| Formula | Symmetry | Method | Result |
|---|---|---|---|
| FeNi₄Pt | Cmmm, orthorhombic | r2SCAN | imaginary part of the dielectric constant due to interband transitions at 3 eV 15; imaginary part of the dielectric constant due to interband transitions at 5 eV 5.4 |
| Y₃Pt₂Sn₄ | C2/m, monoclinic | r2SCAN | imaginary part of the dielectric constant due to interband transitions at 0.5 eV 76; imaginary part of the dielectric constant due to interband transitions at 0.75 eV 54; imaginary part of the dielectric constant due to interband transitions at 1 eV 28; imaginary part of the dielectric constant due to interband transitions at 1.25 eV 20; imaginary part of the dielectric constant due to interband transitions at 1.5 eV 20; imaginary part of the dielectric constant due to interband transitions at 2 eV 15 |
| Ni₃Rh₄Si | I4/mmm, tetragonal | r2SCAN | imaginary part of the dielectric constant due to interband transitions at 3 eV 16; imaginary part of the dielectric constant due to interband transitions at 5 eV 5.4 |
| La₃Pd₄Ga₂ | C2/m, monoclinic | r2SCAN | imaginary part of the dielectric constant due to interband transitions at 3 eV 12; imaginary part of the dielectric constant due to interband transitions at 5 eV 6.4 |